1. H interstitial in amorphous Sn-Zn-O (Sn:Zn = 1:2), avg. over sites: HSE06 (relaxed in HSE06) (remark: a learned potential made the glass; not checked against measurements; leaves out levels buried in the valence band, so may be too shallow; some of its traps are shallow in r2SCAN, and may ionise in a larger cell) occupied Kohn–Sham defect level relative to the CBM, q = -1, hydroxyl beside two trapped electrons -1.05 eV
2. an O vacancy holding one H in amorphous In-Ga-Sn-Zn oxide (In:Ga:Sn:Zn = 2:1:1:2), mean over sites: HISS (remark: a learned potential made the glass; not checked against measurements; leaves out levels buried in the valence band, so may be too shallow; some of its traps are shallow in r2SCAN, and may ionise in a larger cell) occupied Kohn–Sham defect level relative to the CBM, q = -1 -1.30 eV
3. O vacancy holding one H in amorphous In-Si oxide (In:Si = 14:1), avg. over sites: HISS (remark: a learned potential made the glass; not checked against measurements; leaves out levels buried in the valence band, so may be too shallow; some of its traps are shallow in r2SCAN, and may ionise in a larger cell) occupied Kohn–Sham defect level relative to the CBM, q = -1 -1.01 eV
4. oxygen vacancy in amorphous In–Sn–Zn–O (In:Sn:Zn = 3:1:2), avg. over sites: HSE06 (relaxed in HSE06) (remark: a learned potential made the glass; probably too shallow; leaves out levels buried in the valence band, so may be too shallow; some of its traps are shallow in r2SCAN, and may ionise in a larger cell) occupied Kohn–Sham defect level relative to the CBM, q = 0 -1.01 eV